Simulation summary

Crystal, Functional, Remark, Result
single Ir adatom on Cu(111) with both in-plane lattice constants reduced by 3%, transition-state theory on PBEsol with r2SCAN+rVV10's prefactor, not checked against measurements, single-path hopping rate in the most favourable direction at 25 °C 3e+10 s⁻¹; single-path hopping rate in the most favourable direction at 100 °C 6.9e+10 s⁻¹
one Ru adatom on Ru(0001) with substitutional Pd at x = 0.25 in the first atomic layer, transition-state theory on RPBE with r2SCAN+rVV10's prefactor, not checked against measurements; the added element's arrangement is assumed, single-path hopping rate in the most favourable direction at 25 °C 2.7e-11 s⁻¹; single-path hopping rate in the most favourable direction at 100 °C 1.3e-06 s⁻¹; single-path hopping rate in the most favourable direction at 250 °C 0.29 s⁻¹; single-path hopping rate in the most favourable direction at 400 °C 270 s⁻¹